Simulation summary

LuSnSbO₆ (P312) by r2SCAN meta-GGA => theoretical band gap 1.55 eV
Hf₂(CN₂)N₂ (P3̄m1) by r2SCAN meta-GGA => mean atomic volume 12.3 Å³/atom
Al₂GeS (I4̄2d) by G0W0@HSE06 => smallest direct quasiparticle gap from G0W0 on top of HSE06 2.53 eV, Eg^dir − Eg (HSE06+G0W0) 0.41 eV
Mn₅C₂ (C2/c) by PBEsol+DMFT at 600 K with a fixed double counting, paramagnetic => PM-state E_gap (DMFT) 0.0 eV, largest instantaneous local magnetic moment along one axis from DMFT 2.82 μB, long-time local moment from DMFT 2.14 μB
ZrRhGa₅ (P4/mmm) by r2SCAN meta-GGA => mean atomic volume 16.8 Å³/atom
delta-manganese orthogermanate by the RPA on the spins' coupling (on r²SCAN+U's orbitals) => E_AFM − EFM (RPA) -71 meV per magnetic atom
HfAs2 (Pnma) by r²SCAN+rVV10 => mean atomic volume 18.6 Å³/atom
ZrFe₆Ge₆ (P6/mmm) by r2SCAN meta-GGA => G 89 GPa, Young's modulus E 222 GPa
CoNiAs4 (P2/m) by r2SCAN meta-GGA => theoretical band gap 0.00 eV
K₂Sn₂S₅ (C2/c) by r²SCAN+rVV10 => formation enthalpy -0.93 eV atom⁻¹
ZnSc2O4 (Fd-3m) by r2SCAN meta-GGA => theoretical band gap 3.66 eV
In6ReO12 (R-3) by r2SCAN meta-GGA => mass density 7.57 g/cm³, energy relative to competing phases 43 meV/atom, cohesive energy per atom 4.74 eV atom⁻¹